{"formula": "AlBiS2", "sg": "#13", "xc": "HSE06 hybrid DFT", "remark": "doubtful: it includes the strain energy of another functional's geometry", "formation energy [eV/atom]": -0.82}
{"formula": "TiWNi2Si2", "sg": "#11", "xc": "PET-OMat-S (machine-learned potential)", "formation energy [eV/atom]": -0.61}
{"formula": "HgCd6Se5Te2", "sg": "#160", "xc": "HSE06 hybrid DFT", "formation energy [eV/atom]": -0.64}
{"formula": "GaBiO2", "sg": "#12", "xc": "DFT (PBEsol)", "formation energy [eV/atom]": -1.37}
{"formula": "RbInS2", "sg": "R-3m", "xc": "r2SCAN meta-GGA", "formation energy [eV/atom]": -1.10}
{"formula": "CoCu3Al4", "sg": "P4/mmm", "xc": "DFT (PBEsol)", "formation energy [eV/atom]": -0.31}
{"formula": "Y2ScAlO6", "sg": "#148", "xc": "DFT-LDA", "remark": "doubtful: it includes the strain energy of another functional's geometry", "formation energy [eV/atom]": -3.78}
{"formula": "Pt2Cu3Ga2", "sg": "#160", "xc": "SOGGA11", "remark": "doubtful: it includes the strain energy of another functional's geometry", "formation energy [eV/atom]": -0.12}
{"formula": "Ti2Mo2Ru", "sg": "#139", "xc": "HSE06 hybrid DFT", "remark": "doubtful: it includes the strain energy of another functional's geometry", "formation energy [eV/atom]": -0.52}
{"formula": "Ti3Fe4Ga", "sg": "P4/mmm", "xc": "SCAN", "formation energy [eV/atom]": -0.32}
{"formula": "HfSnPt2Te8", "sg": "P2/m", "xc": "rev-vdW-DF2", "formation energy [eV/atom]": -0.35}
{"formula": "Ba2IrPtIn4", "sg": "Amm2", "xc": "N12", "remark": "doubtful: it includes the strain energy of another functional's geometry", "formation energy [eV/atom]": -0.45}
{"formula": "SrCaSn2O6", "sg": "#31", "xc": "DFT (PBEsol)", "formation energy [eV/atom]": -2.36}
{"formula": "Y2ScNbO7", "sg": "Cmcm", "xc": "DFT (PBEsol)", "formation energy [eV/atom]": -3.33}
{"formula": "ScSeTe", "sg": "#2", "xc": "DFT-LDA", "formation energy [eV/atom]": -1.19}
{"formula": "TaW2Sn", "sg": "#40", "xc": "N12", "formation energy [eV/atom]": 0.07}
{"formula": "Cu2SiTe3", "sg": "#44", "xc": "MACE-MPA-0 (machine-learned potential)", "formation energy [eV/atom]": -0.10}
{"formula": "PdFe2Te4", "sg": "C2/m", "xc": "PET-OMat-S (machine-learned potential)", "formation energy [eV/atom]": -0.12}
{"formula": "HfTa3Si2C6", "sg": "#156", "xc": "LAK", "remark": "doubtful: it includes the strain energy of another functional's geometry", "formation energy [eV/atom]": -0.10}
{"formula": "TiV2N", "sg": "#129", "xc": "PET-OMat-S (machine-learned potential)", "formation energy [eV/atom]": -0.91}
{"formula": "Rb2SnSe2O8", "sg": "#166", "xc": "SevenNet-l3i5 (machine-learned potential)", "formation energy [eV/atom]": -1.16}
{"formula": "CaMgYTaO6", "sg": "#216", "xc": "rMS-RPBEl", "formation energy [eV/atom]": -2.75}
{"formula": "V3Cr3Ge2", "sg": "#155", "xc": "r2SCAN meta-GGA", "formation energy [eV/atom]": -0.21}
{"formula": "Mg7Sn", "sg": "#187", "xc": "DFT-LDA", "formation energy [eV/atom]": -0.07}
{"formula": "BaIrRh2In4", "sg": "R-3m", "xc": "DFT (PBEsol)", "formation energy [eV/atom]": -0.31}
{"formula": "Sc2Se2Te", "sg": "#160", "xc": "r2SCAN meta-GGA", "remark": "doubtful: it includes the strain energy of another functional's geometry", "formation energy [eV/atom]": -1.73}
{"formula": "Cr8N", "sg": "#136", "xc": "PET-OMat-S (machine-learned potential)", "formation energy [eV/atom]": -0.07}
{"formula": "TiNbAs", "sg": "#129", "xc": "AM05", "remark": "doubtful: it includes the strain energy of another functional's geometry", "formation energy [eV/atom]": -0.53}
{"formula": "Na9PTe3", "sg": "#221", "xc": "DFT (PBEsol)", "formation energy [eV/atom]": -0.71}
{"formula": "Rb2Li2SeTe", "sg": "#99", "xc": "WC", "remark": "doubtful: it includes the strain energy of another functional's geometry", "formation energy [eV/atom]": -1.12}
{"formula": "Cu2ZnGeS2Te2", "sg": "#5", "xc": "SevenNet-l3i5+D3(BJ) (machine-learned potential)", "formation energy [eV/atom]": -0.29}
{"formula": "Ag4Cd4Bi", "sg": "#139", "xc": "DFT (PBEsol)", "formation energy [eV/atom]": 0.00}